DFT results

- TiCoSb in R3m, rhombohedral, neutral Co(Sb), -2% biaxial epitaxial strain on (111) (ordered-phase indexing), 24-atom simulation cell: GGA-PBEsol mean outward displacement of first-shell atoms from the defect site -0.095 Å, maximum host-atom displacement 0.134 Å
- TiVO₄ in Cmmm, orthorhombic, (100) surface plane, film thickness 9.6 Å: LDA vacuum work function 6.07 eV
- Hf₃Ge₃N₈ in Imm2, orthorhombic, neutral v(Ge) (5-fold site), 28-atom host supercell, chemical potentials taken from the elemental phases: PET-OMat-S (machine-learned potential) defect formation enthalpy ΔHf 3.19 eV
- CaS in R3̄m, rhombohedral, Cl(S), +1.2% biaxial strain in the (111) plane, 1/16 doping: GGA-PBE substitutional energy 0.82 eV